First-principles data

B3LYP predicts that NiCd7Si8As12P4 in P1 has a largest site-resolved magnetic moment of 1.35 μB and a magnetization of 0.00 T. r2SCAN meta-GGA predicts that NaBe4TaO7 in P6_3mc has an E_form of -2.93 eV atom⁻¹. the study of adsorption in BEEF-vdW (on RPBE's structures) predicts that a CoTe3(001) slab in Pnnm (slab: large) has a Bayesian error estimate σ for the adsorption energy of hydrogen (BEEF-vdW) of 0.12 eV, a Bayesian error estimate σ for the adsorption energy of sulfur (BEEF-vdW) of 0.13 eV and a σ_BEEF-vdW(ΔE_ads(H) − ΔE_ads(S)) of 0.10 eV. DFT-LDA predicts that a Sr2Pt5B2(113) slab in P4/mmm has a vacuum work function of 4.24 eV. r2SCAN meta-GGA predicts that RbSr2IO6 in R-3 has a donor level depth E_C − E_D (hydrogenic model) of 158.92 meV, a hydrogenic donor radius of 5.6 angstrom and a total (electronic + ionic) dielectric constant ε_0 for screening of a point charge of 8.8. r2SCAN meta-GGA gives FeOs in Pm-3m an average volume per atom of 12.9 A^3/atom. r2SCAN meta-GGA gives Mg16Hf15CrB64 in P6/mmm an E_form of -0.57 eV atom⁻¹. evGW0 from r2SCAN predicts that Sn6SiO8 in P63mc has an E_g^dir (evGW₀) of 3.37 eV. r2SCAN+rVV10 predicts that BeHgSi2As4 in I-4 has a magnetic moment per atom of 0.00 μ_B/atom. HSE06 hybrid DFT gives K2SnTe5 in I4/mcm a calculated lowest direct bandgap of 1.05 eV and a calculated band gap with SOC of 0.96 eV. r2SCAN meta-GGA gives Sc2SbSe in Pbam an E_form of -1.51 eV atom⁻¹. r2SCAN meta-GGA predicts that ZnUO4 in P2_1/c has a calculated density of 7.74 g/cc, an E_hull (compound itself excluded from the hull) of 18 meV per atom and a cohesive energy of 5.74 eV atom⁻¹. r2SCAN+rVV10 gives CsRbMo3Tc3Sb3Se3 in P2_1/m a mean specific surface energy of the Wulff polyhedron of 0.37 J/m², a fraction of the Wulff shape covered by the predominant {hkl} family of 29 %, a degree of flatness of the equilibrium particle shape of 1.01, an elongation ratio of the Wulff shape of 3.67, a Wulff crystal sphericity of 0.76 and a formation energy of a 5 nm nanoparticle of -0.370 eV atom⁻¹. r2SCAN meta-GGA gives RbB5C7N4 in P3m1 a magnetic moment per atom of 0.00 μ_B/atom. r2SCAN meta-GGA gives RbZn2GaS4 in C2/c a B_0 of 44 GPa. r2SCAN meta-GGA gives TiPd2Be in Fm-3m a magnetic moment per atom of 0.00 μ_B/atom. r2SCAN+rVV10 predicts that the (010) surface of Ag2GeTeS2 in Imm2 has a surface energy of 0.40 J/m². r2SCAN+U predicts that Y11W12SbO48 in Cm has a largest site-resolved magnetic moment of 1.39 μB, a magnetization of 0.00 T and a ferromagnetic stabilization energy relative to the lowest competing magnetic order of -1 meV per magnetic atom. r2SCAN meta-GGA predicts that the (130) surface of W3BeB3 in Cmcm has a vacuum work function of 4.86 eV. r2SCAN meta-GGA gives RhIrGa2 in P4/mmm a magnetic moment per atom of 0.00 μ_B/atom. r2SCANh gives Ca23ZrW7PoO48 in P-1 an E_form of -2.99 eV atom⁻¹. r2SCAN+U predicts that Cu2HfO4 in I41/a has a calculated energy gap of 1.61 eV. Measurements on TaS2 (hexagonal) find a formation enthalpy of -354 kJ/mol (298 K). r2SCAN+rVV10 predicts that TaS2 in P-62c has an E_form of -1.20 eV atom⁻¹. r2SCAN+rVV10 gives Na2ZrCl6 in P4_2/mnm (face: (0 0 1)) a mean specific surface energy of the Wulff polyhedron of 0.22 J/m², a fraction of the Wulff shape covered by the predominant {hkl} family of 46 %, a degree of flatness of the equilibrium particle shape of 1, an elongation ratio of the Wulff shape of 1.24, a Wulff crystal sphericity of 0.92 and a formation energy of a 5 nm nanoparticle of -2.127 eV atom⁻¹.